Simulation summary

Cs$_{2}$RbNbBr$_{8}$ (space group P2/m)
functional: r2SCAN+rVV10
electron mass (along a): 1.4 m_e
electron mass (normal to the ab plane): 22 m_e
electron mass (along b): 33 m_e

HgNiCl$_{5}$ (space group C2/c)
functional: r2SCAN+U+rVV10
electron mass (along b): 1.6 m_e
electron mass (along [10−1]): 2.0 m_e
electron mass (at 2° from [101]): 8.0 m_e

CaMg$_{4}$S$_{5}$ (space group C2/m)
functional: DFT (r2SCAN)
electron mass (at 3° from [10−1]): 0.39 m_e
electron mass (along b): 0.44 m_e
electron mass (at 22° from the normal to the ab plane): 2.0 m_e

SrCuCmSe$_{3}$ (space group Cmcm)
functional: r2SCAN+rVV10
electron mass (along a): 0.46 m_e
electron mass (along b): 0.97 m_e
electron mass (along c): 1.1 m_e